Computed values

SnTi2Se6 (P-31m) by rev-vdW-DF2 -> formation energy -0.82 eV atom⁻¹
Hf3CoNi2Si3 (P3m1) by PBEsol -> formation energy -0.36 eV atom⁻¹
TiMoSSe3 (Pm) by rev-vdW-DF2 -> formation energy -0.87 eV atom⁻¹
Ti5HfSi4 (P4/m) by PBEsol -> formation energy -0.83 eV atom⁻¹
SbAl7As8 (Pmm2) by SCAN (remark: doubtful: it includes the strain energy of another functional's geometry) -> formation energy -0.42 eV atom⁻¹
BaCaTaNbO6 (F-43m) by MACE-MPA-0 (machine-learned potential) -> formation energy -2.90 eV atom⁻¹
Be2Ge2PSbAs2 (P1), P1 order with 58% unlike pairs by MACE-MPA-0 (machine-learned potential) -> formation energy -0.11 eV atom⁻¹
InRhFeHf (F-43m) by AM05 -> formation energy -0.42 eV atom⁻¹
Co3Mo2Si4 (Imm2) by r²SCAN -> formation energy -0.29 eV atom⁻¹
Al3Ag3Ti2 (Pmmm) by HSE06 (remark: doubtful: it includes the strain energy of another functional's geometry) -> formation energy -0.14 eV atom⁻¹
Mg2SiS4 (P-3m1) by r²SCAN -> formation energy -1.30 eV atom⁻¹
GaZnAu4Ce (P4/nmm) by PET-OMat-S (machine-learned potential) -> formation energy -0.47 eV atom⁻¹
CaSrBa2S4 (Imma) by PET-OMat-S+D3(BJ) (machine-learned potential) -> formation energy -2.23 eV atom⁻¹
SrAlBi2 (P4/mmm) by TM -> formation energy -0.31 eV atom⁻¹
ScCrFe2C (P4/mmm) by PET-OMat-S (machine-learned potential) -> formation energy -0.10 eV atom⁻¹
CrCs2F4 (I4/mmm) by r2SCAN+rVV10 (remark: not the ground state) -> formation energy -2.93 eV atom⁻¹
Rh4YSi6 (I-42m) by rev-vdW-DF2 (remark: doubtful: it includes the strain energy of another functional's geometry) -> formation energy -0.70 eV atom⁻¹
RuCoCuAl (P4mm) by PBEsol -> formation energy -0.07 eV atom⁻¹
Al2SSeTe (Cm) by HSE06 -> formation energy -0.87 eV atom⁻¹
Pb3CdS3Se (R3m) by LAK (remark: doubtful: it includes the strain energy of another functional's geometry) -> formation energy -0.71 eV atom⁻¹
Au3Ag2Zn (Cmmm) by PBEsol -> formation energy -0.12 eV atom⁻¹
Al2Ga5P3Sb4 (R3m) by LDA -> formation energy -0.23 eV atom⁻¹
SnZrMo2S8 (Amm2) by rVV10 -> formation energy -0.76 eV atom⁻¹
Y4RuNi3 (I4/mmm) by HSE06 -> formation energy -0.40 eV atom⁻¹